Simulation summary

formula & symmetry & system & theory & result \\
\hline
Pd$_{3}$Bi$_{2}$S$_{2}$ & I2$_{1}$3 & - & r2SCAN+SOC & density of states within about 0.4 eV of the Fermi level 0.298 states/eV per atom \\
SrMgHfPt$_{2}$ & I$\bar{4}$m2 & - & GGA-PBEsol & density of states within about 0.4 eV of the Fermi level 0.676 states/eV per atom \\
Ta2PdS6 & C2/m & - & OFR2 & density of states within about 0.4 eV of the Fermi level 0.117 states/eV per atom \\
filled skutterudite ThPt$_{4}$Ge$_{12}$ & - & neutral $\mathrm{Th_{i}}$, 34 atoms/cell & r2SCAN+SOC & density of states within about 0.4 eV of the Fermi level 0.341 states/eV per atom \\
La2Zn2In & P4/mbm & - & r2SCAN meta-GGA & density of states within about 0.4 eV of the Fermi level 0.762 states/eV per atom \\
Sn$_{4}$Cd$_{5}$PbSe$_{2}$Te$_{8}$ & Amm2 & - & r2SCAN meta-GGA & density of states within about 0.4 eV of the Fermi level 0.165 states/eV per atom \\
MgRhSi2 & Cmcm & - & optB88-vdW & density of states within about 0.4 eV of the Fermi level 0.273 states/eV per atom \\
ordered Sn$_{0.4}$Ge$_{0.6}$ & Cm & - & HSE06 hybrid DFT & density of states within about 0.4 eV of the Fermi level 0.032 states/eV per atom \\
CdOsF6 & R-3 & neutral F vacancy, 32-atom cell & HSE06 hybrid DFT & density of states within about 0.4 eV of the Fermi level 0.000 states/eV per atom; net spin moment of the cell 9 μB \\
Ti6Ir7Al16 & Fm-3m & As substituting for Al (13-fold site), 1 in 16 & HSE06 hybrid DFT & density of states within about 0.4 eV of the Fermi level 0.288 states/eV per atom \\
Zr$_{8}$NO$_{3}$ & C2/m & neutral $\mathrm{C_{i}}$, 36 atoms/cell & r2SCAN+D3(BJ)-ATM & density of states within about 0.4 eV of the Fermi level 0.386 states/eV per atom \\
CoAl$_{2}$ & P4/mmm & - & HSE06 hybrid DFT & density of states within about 0.4 eV of the Fermi level 0.288 states/eV per atom \\
InAuAs$_{2}$ & C2/m & - & GGA-PBEsol & density of states within about 0.4 eV of the Fermi level 0.245 states/eV per atom \\
fluorite-type PtAl2 & Fm-3m & Bi substituting for Pt, 1 in 16 & HSE03 & density of states within about 0.4 eV of the Fermi level 0.323 states/eV per atom \\
TaMoS$_{2}$Se$_{2}$ & - & $\mathrm{N_{S}}$ (next to 2 Mo and 1 Ta) in a sheet, substitution level 1/12 & r2SCAN meta-GGA & density of states within about 0.4 eV of the Fermi level 0.467 states/eV per atom \\
Ba$_{3}$Ir$_{4}$Ge$_{16}$ & Fmmm & - & r2SCAN+rVV10 & density of states within about 0.4 eV of the Fermi level 0.422 states/eV per atom \\